Yb4BaO5 (space group C2/m)
functional: r2SCAN meta-GGA
mass per unit volume: 10.13 g cm⁻³
energy relative to competing phases: 45 meV atom⁻¹
atomisation energy per atom: 5.48 eV per atom

InPt2La2 (space group P4/mbm)
functional: r2SCAN meta-GGA
net spin moment: 0.00 Bohr magnetons per atom

PaCuN2 (space group R-3m)
functional: HSE06 hybrid DFT
calculated min. direct gap: 2.96 eV

Al4NbC4 (space group R3m), spin-unpolarized
functional: r2SCAN meta-GGA
mass per unit volume: 4.06 g cm⁻³
atomisation energy per atom: 5.91 eV per atom
D(E_F): 0.36 per eV per atom